Computed values

Within DFT (PBEsol), ZrNbTi2Ge2 [I4mm] is found to have a DOS near E_F (about ±0.4 eV) of 0.723 states/eV per atom, a frequency of the highest optical mode at Γ in the computed cell of 351.4 1/cm and a mixing energy relative to NbTiGe and ZrTiGe in the I4/mmm structure of -5.582 meV atom⁻¹.

tetragonal Sr₃Sc₂O₇ [I4/mmm] was studied in optB86b-vdW, where its DOS near E_F (about ±0.4 eV) equals 0.911 states/eV per atom.